Task: estimate the HSE06 result for MgGa2SnN4 (space group Pmm2) (-3.6% uniaxial strain along [010], other dimensions held).
Answer: calculated band gap Eg 1.93 eV

Q: What does SevenNet-0 (machine-learned potential) give for Nb2O9SiY2 (space group C2/m)?
A: The E_form is -2.92 eV per atom.

Q: What does r2SCAN give for CaLaNi2Si4 (space group Amm2)?
A: The B0 is 107 GPa.

Task: estimate the HSEsol result for ErNiAs (space group F-43m).
Answer: atomic volume 17.6 Å3/atom

Q: What does r²SCAN+D4 give for AtBr2Cl (space group Cmc21)?
A: The electron effective mass m* is 0.81 m_0.

Task: estimate the vdW-DF2 result for Ca2HfO6Ti (space group I4/m) (ε_[100] = +1.6%, uniaxial).
Answer: atomic volume 12.9 Å3/atom

Task: estimate the r2SCAN result for HfOY3 (space group Pm-3m).
Answer: Poisson's ratio (Voigt–Reuss–Hill average) 0.326

Task: estimate the r2SCAN result for CMg2NTi4 (space group P-3m1) (lattice fixed to that of Mg2Zr4CN).
Answer: average DOS within approximately ±0.2 eV of the Fermi level 0.819 states/eV per atom